- Y2LuAlO6 in R-3: PET-OMat-S (machine-learned potential) lowest ω_opt(Γ) (< 0 if imaginary) 127.9 cm^-1, lattice thermal conductivity at room temperature, averaged over x, y and z 5.873 W/(m K), lattice thermal conductivity perpendicular to the c axis at room temperature 5.941 W/(m K), c-axis phonon thermal conductivity κ_ph at room temperature 5.738 W/(m K), κ_l,avg (300 K, no isotope scattering) 5.874 W/(m K)
- Ti2ZrVGe2 in P-4m2: DFT (LDA) lowest ω_opt(Γ) (< 0 if imaginary) 107.4 cm^-1
- Li4CuNCl2 in Immm: DFT (LDA) lowest ω_opt(Γ) (< 0 if imaginary) 100.6 cm^-1
- Mg2ZnI6 in C2/m, in the Mg2CdI6 lattice: HSE06+D3 lowest ω_opt(Γ) (< 0 if imaginary) 31.03 cm^-1
- InAl3AsSb3 in Cm, at 3 GPa: PET-OMat-S (machine-learned potential) lowest ω_opt(Γ) (< 0 if imaginary) 27.88 cm^-1
- Ca2HgSi in Fm-3m: MACE-MPA-0 (machine-learned potential) lowest ω_opt(Γ) (< 0 if imaginary) 90.31 cm^-1
- Ti3S4Te2 in P-3m1: r²SCAN+rVV10 lowest ω_opt(Γ) (< 0 if imaginary) 22.68 cm^-1
- ReRhCoSi in F-43m: hybrid DFT (HSE06) lowest ω_opt(Γ) (< 0 if imaginary) 186.2 cm^-1